Calculated properties

low-cristobalite SiO2(101) carrying 4.9 Si-H moieties per nm², reaction Si-H* + BuSH → Si-SBu* + H2 (BuSH = butanethiol), in-plane cell area 1.63 nm², pressure of the gas 10 Pa by transition-state theory on optB88-vdW//r2SCAN+rVV10 (remark: r2SCAN+rVV10 missed its lab check on sticking probabilities) => Arrhenius Ea of the reaction from the adsorbed state at 250 °C 1.93 eV, common logarithm of the forward reaction rate coefficient (per second, from the adsorbed state) at 250 °C -6.9, log10(k_rev/s⁻¹) at 250 °C -14.4, decadic logarithm of the reaction probability per incident molecule at 250 °C -19.3
bare (110) face of tungsten, reaction MoCl5 → MoCl4* + Cl* at a full inhibitor layer of 1-hexene (bound by BuCHCH2 → C6H11* + ½ H2; 3.4 per nm²), in-plane cell area 1.48 nm², pressure of the gas 10 Pa by transition-state theory on optB88-vdW//r2SCAN+rVV10 (remark: not checked against measurements; from a constrained structure, not a true saddle; the adsorbed precursor is ionized, so this holds only at about one per cell; the inhibitors move aside, over an unknown barrier; the rate leaves out the wait in a deeper state, so may be far too fast; the top may be a constrained point on the way into the layer; with estimated vibrations) => Arrhenius Ea of the reaction from the adsorbed state at 400 °C 0.93 eV, common logarithm of the forward reaction rate coefficient (per second, from the adsorbed state) at 400 °C 5.2
a-HfO2 with an OH site density of 6.7 sites/nm², reaction [C2H5S]* + Hf(NMe2)4 → NMe2* + [C2H5S]Hf(NMe2)3 (Hf(NMe2)4 = tetrakis(dimethylamido)hafnium) at a full inhibitor layer of ethanethiol (bound by EtSH + OH* → C2H5S* + H2O; 3.3 per nm²), in-plane cell area 1.19 nm², pressure of the gas 10 Pa by transition-state theory on HSE06-D3(BJ)//r2SCAN+rVV10 (remark: not checked against measurements; from a constrained structure, not a true saddle; one patch of a glass that a learned potential made; the products lie above the transition state; with estimated vibrations) => Arrhenius Ea of the reaction from the adsorbed state at 250 °C 0.74 eV, common logarithm of the forward reaction rate coefficient (per second, from the adsorbed state) at 250 °C 6.0, decadic logarithm of the reaction probability per incident molecule at 250 °C -11.7
amorphous Si3N4 with 4.3 NH2 and 4.3 NH per nm², reaction N-[C3H7Cl2Si]* + HfCl4 → N-HfCl3* + [C3H7Cl2Si]Cl at a full inhibitor layer of trichloro(propyl)silane (bound by Si(nPr)Cl3 + H* → SiC3H7Cl2* + HCl; 2.6 per nm²), less one molecule per cell,, 1.16 nm² cell, gas at 10 Pa by transition-state theory on optB88-vdW//r2SCAN+rVV10 (remark: not checked against measurements; an unconfirmed saddle; its edge-sharing tetrahedra may be unusually reactive; one patch of a glass that a learned potential made; the slab has a lower form; with estimated vibrations) => Arrhenius Ea of the reaction from the adsorbed state at 250 °C 1.67 eV, common logarithm of the forward reaction rate coefficient (per second, from the adsorbed state) at 250 °C -3.0, log10(k_rev/s⁻¹) at 250 °C 0.8, decadic logarithm of the reaction probability per incident molecule at 250 °C -15.5
bare (0001) face of ruthenium, reaction C5HF6O2* + H2O → Hhfac + OH* at a full inhibitor layer of hexafluoroacetylacetone (enol) (bound by Hhfac → C5HO2F6* + ½ H2; 2.5 per nm²), in-plane cell area 1.57 nm², pressure of the gas 10 Pa by transition-state theory on optB88-vdW//r2SCAN+rVV10 (remark: r2SCAN+rVV10 missed its lab check on layers' densities and losses; includes a rearrangement of the surface) => Arrhenius Ea of the reaction from the adsorbed state at 250 °C 0.77 eV, common logarithm of the forward reaction rate coefficient (per second, from the adsorbed state) at 250 °C 5.3
a-Al2O3 with an OH site density of 7.2 sites/nm², reaction [C2H3O2]* + Hf(NMe2)4 → NMe2* + [C2H3O2]Hf(NMe2)3* (Hf(NMe2)4 = tetrakis(dimethylamido)hafnium) at a full inhibitor layer of acetic acid (bound by AcOH + OH* → C2H3O2* + H2O; 5.4 per nm²), less one molecule per cell,, in-plane cell area 1.11 nm², pressure of the gas 10 Pa by transition-state theory on HSE06-D3(BJ)//r2SCAN+rVV10 (remark: not checked against measurements; one patch of a glass that a learned potential made; the reference layer relaxed to a lower form; the slab has a lower form; with estimated vibrations) => Arrhenius Ea of the reaction from the adsorbed state at 250 °C 1.90 eV, common logarithm of the forward reaction rate coefficient (per second, from the adsorbed state) at 250 °C -5.2, log10 of the forward turnover frequency in s⁻¹ at 250 °C, neglecting the reverse reaction -15.1